1. amorphous SiO2 terminated with free OH groups at 1.4 per nm², etch step (*O)3Si(OH) + HCl(g) → (*O)2SiCl(OH) + *OH (HCl breaking the Si-O back bond), Si site with initial Si-O bond lengths of 1.62, 1.63, 1.65 and 1.66 Å, cleavage of the 1.66 Å bond, 1.45 nm² surface cell: r2SCAN+rVV10 (remark: not checked against measurements; one patch of a glass that a learned potential made; one site of one small amorphous model; the surface is metastable, as it has a lower form) adsorption energy of the pre-reaction complex (negative if exothermic) -0.39 eV, energy change on forming the product from the separated reactants -1.45 eV
2. hydroxylated m-HfO2(001) at a bridging OH coverage of 7.6 nm⁻², O atom (bonded to H and C; accepting an H bond from O, donating an H bond to O) of intact adsorbed hexafluoroacetylacetone (enol), adsorbed at an areal density of 0.95/nm²: HSE06 ΔSCF on r2SCAN+rVV10 geometries (remark: not checked against measurements; at best metastable, as a reacted form is lower) O 1s core-level shift (CLS) vs. O bonded to H and C in gas-phase Hhfac -1.80 eV